Calculated properties

InAlPSb (space group P2221), As substituting for Sb, 25% As / GW (G0W0 from r2SCAN) (remark: doubtful: differences from other cells or methods may come from unequal k-meshes, smearings or other settings) / calculated largest Eg near the Fermi energy: 0.898 eV / calculated occupied-unoccupied gap: 0.898 eV
NbAlSr2O6 (space group Fm-3m, cubic), Cr_Al center, 1/4 substitution / GW (G0W0 from r2SCAN) / calculated largest Eg near the Fermi energy: 3.372 eV / calculated occupied-unoccupied gap: 3.372 eV
ordered Cd0.125Zn0.875S0.75Te0.25 (space group Cm, monoclinic), Cd_i^× center, 32 atoms/cell / r2SCAN50+SOC / calculated largest Eg near the Fermi energy: 3.057 eV / calculated occupied-unoccupied gap: 3.057 eV
WMnO4 (space group Cmcm, orthorhombic), Va_Mn^× center, 36 atoms/cell / DFT-HSE06 (remark: not the ground state) / calculated largest Eg near the Fermi energy: 1.331 eV / calculated occupied-unoccupied gap: 0.116 eV / net spin magnetization integrated over the cell: 23 μ_B / maximum local spin moment: 4.290 μ_B